First-principles data

Within r2SCAN+rVV10//rev-vdW-DF2, the reaction Ru(EtCp)(dmpd)* → Ru(CH3C(CH)CHC(CH2)CH3)(EtCp)* + H* on Ru(10-15) precovered with 11.8 H per nm² (1.69 nm² cell, dmpd: 2,4-dimethylpentadienyl) (remark: the same calculation in rev-vdW-DF2 missed its lab check on clean surfaces' barriers) is found to have an activation energy from the adsorbed reactant of 0.12 eV, a TS energy vs. gas-phase reactant of -3.17 eV and a TS energy shift, covered minus clean surface, gas-referenced of 1.17 eV. Within r2SCAN+rVV10//rev-vdW-DF2, the reaction Mo((CH3)3CN)2(N(CH3)2)2* → Mo((CH3)3CN)2(CH3NCH2)(N(CH3)2)* + H* on Mo(110) precovered with 4.6 CN per nm² (1.75 nm² of surface per periodic cell) (remark: the same calculation in rev-vdW-DF2 missed its lab check on clean surfaces' barriers; the surface itself rearranges; the layer rearranges into a higher form than its reference, and a lower one may exist) is found to have an activation energy from the adsorbed reactant of 0.62 eV and a TS energy vs. gas-phase reactant of -1.98 eV. the reaction Rh(CH2CHCHCH2)(Cp)* → Rh(CH2CHCHCH2)* + (Cp)* on Rh(111) precovered with 7.6 CO per nm² (1.57 nm² of surface per periodic cell) was studied in r2SCAN+rVV10//rev-vdW-DF2 (remark: the same calculation in rev-vdW-DF2 missed its lab check on clean surfaces' barriers; an adsorbate's ring lies on the surface, and has nearly left its metal; the slab's lower magnetic state isn't used), where its activation energy from the adsorbed reactant equals 0.13 eV. the reaction Ti(C6H6)2* → Ti(C6H6)* + C6H6* on Si-terminated C54-TiSi2(111) precovered with 1.7 C6H6 per nm² (1.82 nm² of surface per periodic cell) was studied in RPBE//rev-vdW-DF2 (remark: the path may rise further; only an estimate, as no saddle converged; the reactant is unbound in this method, so this means little), where its activation energy from the adsorbed reactant equals 0.77 eV. Within optB88-vdW//rev-vdW-DF2, splitting of Co(CH2CHCH2)(CO)3* into Co(CO)3* + CH2CHCH2* on the mixed cobalt/silicon-terminated CoSi2(110) surface (remark: the same calculation in rev-vdW-DF2 missed its lab check; an adsorbed state has a lower form, perhaps behind a barrier; the path may rise further; only an estimate, as no saddle converged; further bonds break past the saddle) is found to have an activation energy from the adsorbed reactant of 0.09 eV. the decomposition of chemisorbed or physisorbed CH3 to surface-bound CH2 and H on Al/Ru-terminated RuAl(110) was studied in optB88-vdW//rev-vdW-DF2 (remark: the same calculation in rev-vdW-DF2 missed its lab check), where its activation energy from the adsorbed reactant equals 0.33 eV. the reaction Ta(CH3O)4(NH)* → Ta(CH3O)4* + NH* on N-terminated ε-TaN(10-11) was studied in rev-vdW-DF2 (remark: this method missed its lab check), where its activation energy from the adsorbed reactant equals 0.30 eV. Within RPBE//rev-vdW-DF2, the reaction Ir(EtCp)(chd)* → Ir(cyclo[CH2CHCHCHCHCH])(EtCp)* + H* on Ir(111) precovered with 5.6 CO per nm² (1.61 nm² cell, chd: 1,3-cyclohexadiene) (remark: the reactant is unbound in this method, so this means little) is found to have an activation energy from the adsorbed reactant of 0.71 eV. Within optB88-vdW//rev-vdW-DF2, the reaction CH3C(CH2)NC(CH2)NC(CH3)CH3* → CH3C(CH2)NC(CH2)NC(CH2)CH3* + H* on Al/Cu-terminated η2-CuAl(001) (axes b < c < a) (remark: the same calculation in rev-vdW-DF2 missed its lab check) is found to have an activation energy from the adsorbed reactant of 1.05 eV. TaF* dissociation to Ta* + F* on F-precovered (8.6 nm⁻²) Al-terminated Al3Ta(110) (1.4 nm² of surface per periodic cell) was studied in r2SCAN+rVV10//rev-vdW-DF2 (remark: the same calculation in rev-vdW-DF2 missed its lab check on clean surfaces' barriers; the surface itself rearranges; the layer rearranges into a higher form than its reference, and a lower one may exist; the barrier may be too high, as the path starts above the reactants' lowest state; the saddle has no imaginary mode on a rigid slab), where its activation energy from the adsorbed reactant equals 2.17 eV. the reaction [CH3][N]1[SiH]2[N]([CH3])[C]12[CH3]* → [CH3][N]1[Si]2[N]([CH3])[C]12[CH3]* + H* on Ni/Si-terminated NiSi(010) (axes b < a < c) was studied in rev-vdW-DF2 (remark: this method missed its lab check; a pose with a barely broken bond is lower; it probably has a faster way to split), where its activation energy from the adsorbed reactant equals 0.60 eV. Within rev-vdW-DF2, the reaction CH3NH2* → CH3* + NH2* on Al/Cu-terminated θ-CuAl2(101) (remark: this method missed its lab check) is found to have an activation energy from the adsorbed reactant of 1.69 eV and a TS energy vs. gas-phase reactant of 0.63 eV. the decomposition of surface-bound CH3C(CH)(CH3)NH2 to surface-bound CH3C(C)(CH3)NH2 and hydrogen adatom on W(110) was studied in optB88-vdW//rev-vdW-DF2 (remark: the same calculation in rev-vdW-DF2 missed its lab check), where its activation energy from the adsorbed reactant equals 0.25 eV. Within r2SCAN+rVV10//rev-vdW-DF2, the reaction cyclo[C(CH)CHCHCHCH]* → cyclo[CCHCHCHCH]* + CH* on Si-terminated HfSi(210) (axes b < c < a) (remark: the same calculation in rev-vdW-DF2 missed its lab check) is found to have an activation energy from the adsorbed reactant of 1.59 eV. the reaction TiI4* → TiI3* + I* on Al-terminated Al3Ti(110) precovered with 3.6 CH3CH(CH2)CH3 per nm² (1.4 nm² of surface per periodic cell) was studied in RPBE//rev-vdW-DF2 (remark: it may split as it lands; the reactant is unbound in this method, so this means little), where its activation energy from the adsorbed reactant equals 1.19 eV. the reaction SiH3N(CH3)2* → SiH2N(CH3)2* + H* on Si-terminated NbSi2(10-12) precovered with 7.8 CH3 per nm² (1.53 nm² cell) was studied in rev-vdW-DF2 (remark: this method missed its lab check on clean surfaces' barriers; the surface itself rearranges; may include a further rebuilding of the surface; getting through the layer probably has a higher barrier), where its activation energy from the adsorbed reactant equals 0.41 eV and its TS energy vs. gas-phase reactant equals 0.05 eV. the reaction Hf(NH2)F3* → HfF3* + NH2* on Hf/N-terminated HfN(100) was studied in RPBE//rev-vdW-DF2, where its activation energy from the adsorbed reactant equals 0.94 eV. Within RPBE//rev-vdW-DF2, the reaction SiH3CH3* → SiH2CH3* + H* on Si-terminated tetragonal MoSi2(112) precovered with 5.6 I per nm² (1.24 nm² cell) (remark: the surface itself rearranges; the barrier may be far too high, as the path may not begin at the reactant's lowest pose; the layer rearranges into a higher form than its reference, and a lower one may exist; the search may have missed a lower arrangement of the layer; the reactant is unbound in this method, so this means little) is found to have an activation energy from the adsorbed reactant of 1.83 eV. Within r2SCAN+rVV10//rev-vdW-DF2, the reaction AlFI2* → AlFI* + I* on Al-terminated D023-ZrAl3(110) (remark: the same calculation in rev-vdW-DF2 missed its lab check) is found to have an activation energy from the adsorbed reactant of 0.10 eV and a TS energy vs. gas-phase reactant of -2.68 eV. IrF6* → IrF5* + F* on Ir-precovered Al/Ir-terminated IrAl(110) (15.6 Ir/nm²) (1.02 nm² of surface per periodic cell) was studied in rev-vdW-DF2 (remark: this method missed its lab check on clean surfaces' barriers; DFT didn't follow the whole path), where its activation energy from the adsorbed reactant equals 0.46 eV, its TS energy vs. gas-phase reactant equals -1.93 eV and its TS energy shift, covered minus clean surface, gas-referenced equals 2.24 eV. Within r2SCAN+rVV10//rev-vdW-DF2, SiH4* → SiH3* + H* on Ni-precovered, Si-terminated NiSi2(111) (13.0 Ni/nm²) (1.15 nm² of surface per periodic cell) (remark: the same calculation in rev-vdW-DF2 missed its lab check on clean surfaces' barriers) is found to have an activation energy from the adsorbed reactant of 0.11 eV, an E_a,rev (from separately adsorbed products) of 0.75 eV and a TS energy vs. gas-phase reactant of -1.80 eV. Within r2SCAN+rVV10//rev-vdW-DF2, the reaction CoH(PF3)4* → CoH(PF3)3* + PF3* on Co(0001) (remark: the same calculation in rev-vdW-DF2 missed its lab check; it probably has a faster way to split; the saddle is mainly another motion than the bond's breaking) is found to have an activation energy from the adsorbed reactant of 0.53 eV and a TS energy vs. gas-phase reactant of -0.23 eV. CH3CH(CH2)CH3* → CH3C(CH2)CH3* + H* on the Al-terminated Ni2Al3(10-11) surface was studied in r2SCAN+rVV10//rev-vdW-DF2 (remark: the same calculation in rev-vdW-DF2 missed its lab check; the barrier may be too low, as DFT didn't follow the whole path), where its activation energy from the adsorbed reactant equals 0.95 eV. Within r2SCAN+rVV10//rev-vdW-DF2, the dissociation of adsorbed SiH2I2 into adsorbed SiH2I and I on PF3-precovered Co/Si-terminated CoSi(100) (4.3 PF3/nm²) (1.17 nm² of surface per periodic cell) (remark: the same calculation in rev-vdW-DF2 missed its lab check on clean surfaces' barriers; only an estimate, as no saddle converged; the slab's lower magnetic state isn't used) is found to have an activation energy from the adsorbed reactant of 1.02 eV, an E_a,rev (from separately adsorbed products) of 1.86 eV and a TS energy vs. gas-phase reactant of -0.03 eV. Within RPBE//rev-vdW-DF2, the elementary step SiH3CH3* → CH3* + SiH3* on Ru/Si-terminated RuSi(110) in the CsCl structure, precovered with 14.4 Si nm⁻² (0.97 nm² of surface per periodic cell) (remark: the reactant is unbound in this method, so this means little) is found to have an activation energy from the adsorbed reactant of 2.22 eV. Within rev-vdW-DF2, the reaction Ni(iPr-dad)2* → Ni(iPr-dad)* + iPr-dad* on Ni(111) (iPr-dad: 1,4-diisopropyl-1,4-diazabutadiene) (remark: this method missed its lab check; the barrier may be far too high, as the path may not begin at the reactant's lowest pose; DFT didn't follow the whole path) is found to have an activation energy from the adsorbed reactant of 1.77 eV and a TS energy vs. gas-phase reactant of -1.22 eV. SiH2I2* scission to SiHI2* + H* on Si-terminated IrSi (011) (axis convention b < a < c) precovered by 8.9 Cl nm⁻² (1.57 nm² of surface per periodic cell) was studied in r2SCAN+rVV10//rev-vdW-DF2 (remark: the same calculation in rev-vdW-DF2 missed its lab check on clean surfaces' barriers; it may split as it lands; only an estimate, as no saddle converged), where its activation energy from the adsorbed reactant equals 1.03 eV. Within optB88-vdW//rev-vdW-DF2, the reaction Ni(tmeda)* → Ni(CH3N(CH3)CH2CHN(CH3)CH3)* + H* on Al-terminated NiAl(100) (tmeda: tetramethylethylenediamine) (remark: the same calculation in rev-vdW-DF2 missed its lab check; the barrier may be too low, as DFT didn't follow the whole path) is found to have an activation energy from the adsorbed reactant of 1.19 eV. Within rev-vdW-DF2, the fragmentation of surface-bound Mo(NH3)(CO)5 into surface-bound Mo(CO)5 and NH3 on the (001) face of beta-Mo2N terminated by molybdenum and nitrogen (remark: this method missed its lab check; only an estimate, as no saddle converged; further bonds break past the saddle) is found to have an activation energy from the adsorbed reactant of 1.03 eV. the reaction SiH4* → SiH3* + H* on Si-terminated TaSi2(10-12) precovered with 3.9 N(CH3)2 per nm² (1.53 nm² cell) was studied in optB88-vdW//rev-vdW-DF2 (remark: the same calculation in rev-vdW-DF2 missed its lab check on clean surfaces' barriers; the layer rearranges into a higher form than its reference, and a lower one may exist), where its activation energy from the adsorbed reactant equals 0.07 eV, its TS energy vs. gas-phase reactant equals -0.05 eV and its TS energy shift, covered minus clean surface, gas-referenced equals 0.53 eV. Within rev-vdW-DF2, H loss from adsorbed C2H2 to give CHC* and H* on Al/Rh-terminated RhAl(110) with 15.8 atoms/nm² of predeposited Al (1.01 nm² of surface per periodic cell) (remark: this method missed its lab check on clean surfaces' barriers; the surface itself rearranges) is found to have an activation energy from the adsorbed reactant of 1.69 eV, a TS energy vs. gas-phase reactant of -0.29 eV and a TS energy shift, covered minus clean surface, gas-referenced of 0.60 eV.